freestanding (010)-oriented ZrO₂ thin film 6 cation layers thick, cut from the ferroelectric orthorhombic Pca2_1 phase, polar axis c, 2×1 cell, bare, doped with 2 Y for Zr and 1 O vacancy per 54 Å² cell, dopants in the middle layers; PBEsol on r²SCAN+rVV10 geometries (remark: not checked against measurements; the doped film is only metastable; includes a rearrangement of a face); solution energy (taking up bixbyite Y2O3 and giving off monoclinic ZrO2): -0.201 eV per Y; magnitude of the change on doping in the vacuum-level step: 0.09 eV
amorphous form of In₂O₃, O atom (bonded to 4 In at 2.10 to 2.27 Å), defect-free, quenched sample 5; r²SCAN with semicore states (remark: such values missed their lab check; a learned potential made the glass); quadrupole coupling C_Q of ¹⁷O: 2.83 MHz
bare Ru(0001) substrate, ordered monolayer of the phosphonic acid C6H2F5O3P (R-PO(OH)2 → RPO3H* + ½ H2, R = pentafluorophenyl), 3.97 molecules per nm², 2 per cell; r²SCAN+rVV10 on rev-vdW-DF2 geometries (remark: this kind of calculation missed its lab check; such changes were mostly too negative); change in work function on coating: -0.77 eV
product complex of the gas-phase protolysis Ni(CH2CHCH2)Cp + HBr → Ni(CH2CHCH2)Br + CpH, singlet; ωB97X-D3(BJ); Ni-C distance (bond that the reaction breaks): 2.16 Å; Ni-C Mayer bond order (bond that the reaction breaks): 0.80; H-Br distance (bond that the reaction breaks): 5.08 Å; H-Br Mayer bond order (bond that the reaction breaks): 0.00; Ni-Br distance (bond that the reaction forms): 2.31 Å; Ni-Br Mayer bond order (bond that the reaction forms): 0.78
aqueous cleavage of the Si-Si bond of Si(OH)3-SiH2CH3 (a cluster model of carbon-doped silicon) by F⁻, 3 further explicit waters, etchant at 1 mol/L, an alternative to the lowest path found, associative path; DLPNO-CCSD(T)/CBS//B3LYP-D4 plus ωB97M-V/SMD solvation (remark: this method missed its lab check); Gibbs energy barrier at 25 °C (largest rise from the reactants or any minimum reached first): 76.3 kJ/mol
MoC (No. 187), vacancy-mediated migration of Cd, on Mo's site, paired with a vacancy of Mo; optB86b-vdW on r²SCAN geometries (remark: not checked against measurements; activation energies built on it missed their lab check); migration barrier (within the (001) plane): 3.69 eV; upper bound on the migration barrier (in all three dimensions): 3.84 eV; top of the highest hop in which the guest moves (above the lowest guest-vacancy pair): 2.11 eV
amorphous SiO2 with 4.1 OH per nm², band of the O-H stretch of OH bonded to Si (one mode per cell) at the reacting site after the step O-H* + (O)2Hf(C5H5)(NMe2)* → (O)3Hf(C5H5)* + HNMe2 (earlier: HfCp(NMe2)3 binds at O-H and loses NMe2 as HNMe2, then the grafted group loses NMe2 as HNMe2 to another O-H), 1.5 nm² cell; DFT-PBEsol (remark: not checked against measurements; one small patch, and a learned potential made the glass; the product may have lower forms); infrared intensity (per cell, field normal to the surface): 0.6 km/mol
NH₂/H-terminated GaN(101̄0) (one NH₂ on each top-layer Ga, one H on each top-layer N), O atom (bonded to N of the surface) of reacted O3 (split into H2NO (with NH2 from the slab, with no bond to the surface) and O2 (on Ga)), coverage 1.01 per nm²; r²SCAN+rVV10 (remark: other products may be lower); bond length O-N (to the surface): 1.29 Å; height above the adsorbate-free surface's top heavy atom: 1.1 Å